| Compound | Space group | Case | Method | Remark | Result |
|---|---|---|---|---|---|
| Pt4PdAu | P4/mmm | neutral Pt-on-Pd antisite, 24-atom cell, from the pure elements | r2SCAN | - | formation energy 0.00 eV |
| tetragonal SSc5Se4 | I4/m | (100)-oriented surface, 8.5 Å film | rMS-RPBEl | - | work function 2.60 eV |
| zinc-blende BeSe | F-43m | Cr atom occupying a Be lattice site, 1 in 27 | HSE06 | doubtful: it includes the strain energy of another functional's geometry | substitution energy 1.69 eV |
| orthorhombic AgCsNa2O2 | Fmmm | - | HSE06 | - | lattice constant a 6.724 Å; lattice constant b 6.728 Å; density 4.574 g/cm³; mean distance to the nearest neighbour 2.338 Å; mean distance from Ag to its 2 nearest neighbours 2.016 Å |
| HfNiGa | P-62m | (10-10) surface, 11.8 Å film | SG4 | - | work function 3.94 eV |
| SmTlSe2 | R-3m | - | r2SCAN | - | net magnetic moment 1.28 μB per atom |
| orthorhombic HgMgSe2 | Pna2_1 | - | HSE06 | - | calculated widest gap near the Fermi level 1.728 eV; calculated gap between filled and empty levels 1.728 eV |
| tetragonal HgLi2Se4Si | I-42m | - | optB86b-vdW | - | mean electron effective mass 0.17 electron masses |
| orthorhombic LiO2Ru | Pnnm | - | MACE-MPA-0 (machine-learned potential) | - | volume 9.2 Å³ per atom |
| hexagonal Ag2Ti | P6/mmm | - | EAM (force field) | without LO-TO splitting | highest zone-center phonon frequency 178 cm⁻¹ |
| Hf3S5Se3Ti | - | neutral missing Se atom (site 1 of 3) in a sheet, 36-atom cell, from the pure elements | PET-OMat-S (machine-learned potential) | - | formation energy 1.82 eV |
| hexagonal GeNaP | P6_3mc | (11-20)-oriented surface, 9.0 Å film | LDA | - | electron affinity 3.64 eV |